DFT results

alpha-quartz SiO2 in P3221, S on O's site next to a vacancy of O, net spin 1 μB at charge -1 and 0 μB at charge -2, in a metastable form at charge -1 | DD-r2SCAN (remark: the same atoms are lower as another defect; it has rearranged away from the named sites; one vibration describes it poorly; such values missed their lab check) | S (q = -1, from the q = -2 geometry) 130 | effective vibrational quantum ħΩ at charge -1 along the generalized coordinate Q between charge states -1 and -2 25 meV | S (q = -2, from the q = -1 geometry) 74 | effective vibrational quantum ħΩ at charge -2 along the generalized coordinate Q between charge states -1 and -2 27 meV
baddeleyite-type HfO2, interstitial O, net spin 0 μB at charge 0 and 1 μB at charge -1 | HSE06 hybrid DFT (remark: a lower electronic state was found; one charge is never the lowest (negative U); one vibration describes it poorly; from an extrapolated curve; such values missed their lab check) | S (q = -1, from the q = 0 geometry) 140
Si, N substitutional, net spin 0 μB at charge +1 and 1 μB at charge 0 | HISS (remark: one vibration describes it poorly; such values missed their lab check) | S (q = +1, from the q = 0 geometry) 12 | effective vibrational quantum ħΩ at charge +1 along the generalized coordinate Q between charge states +1 and 0 37 meV | S (q = 0, from the q = +1 geometry) 23 | effective vibrational quantum ħΩ at charge 0 along the generalized coordinate Q between charge states +1 and 0 23 meV
InGaZnO4 in P2/m, O vacancy adjacent to a H interstitial defect, with its cations ordered, on the O site with 3 In + 1 Zn neighbours at a mean 2.12 Å, net spin 1 μB at charge +2 and 0 μB at charge +1, in a metastable form at charge +1 | r2SCAN meta-GGA (remark: one charge is never the lowest (negative U); the pair isn't bound at some charges; one vibration describes it poorly; such values missed their lab check) | S (q = +2, from the q = +1 geometry) 51 | effective vibrational quantum ħΩ at charge +2 along the generalized coordinate Q between charge states +2 and +1 19 meV | S (q = +1, from the q = +2 geometry) 32 | effective vibrational quantum ħΩ at charge +1 along the generalized coordinate Q between charge states +2 and +1 18 meV
beta-Ga2O3 in C2/m, Te-on-O substitution, on the O site with 3 Ga neighbours at a mean 1.91 Å, net spin 0 μB at charge +2 and 1 μB at charge +1 | DD-r2SCAN (remark: a lower electronic state was found; one charge is never the lowest (negative U); one vibration describes it poorly; such values missed their lab check) | S (q = +2, from the q = +1 geometry) 42 | effective vibrational quantum ħΩ at charge +2 along the generalized coordinate Q between charge states +2 and +1 44 meV | S (q = +1, from the q = +2 geometry) 57 | effective vibrational quantum ħΩ at charge +1 along the generalized coordinate Q between charge states +2 and +1 32 meV
4H-SiC in P63mc, Co interstitial defect, net spin 2 μB at charge +1 and 1 μB at charge 0, in a metastable form at charge 0 | HSE06 hybrid DFT (remark: one charge is never the lowest (negative U); a lower electronic state was found; one vibration describes it poorly; such values missed their lab check) | S (q = +1, from the q = 0 geometry) 42 | effective vibrational quantum ħΩ at charge +1 along the generalized coordinate Q between charge states +1 and 0 25 meV | S (q = 0, from the q = +1 geometry) 39 | effective vibrational quantum ħΩ at charge 0 along the generalized coordinate Q between charge states +1 and 0 22 meV | photoluminescence linewidth at 0 K for recombination of a valence-band hole with the defect in charge state 0 0.30 eV
beta-Si3N4, B-on-Si substitution adjacent to a H interstitial defect, net spin 0 μB at charge 0 and 1 μB at charge -1, in a metastable form at charge 0 | r2SCAN meta-GGA (remark: a lower electronic state was found; one charge is never the lowest (negative U); one vibration describes it poorly; from an extrapolated curve; such values missed their lab check) | S (q = -1, from the q = 0 geometry) 35
monoclinic ZrO2 in P21/c, Ru on Zr's site, net spin 0 μB at charge -2 and 1 μB at charge -3 | HSE06 hybrid DFT (remark: a lower electronic state was found; one charge is never the lowest (negative U); one vibration describes it poorly; such values missed their lab check) | S (q = -2, from the q = -3 geometry) 80 | effective vibrational quantum ħΩ at charge -2 along the generalized coordinate Q between charge states -2 and -3 27 meV | effective vibrational quantum ħΩ at charge -3 along the generalized coordinate Q between charge states -2 and -3 24 meV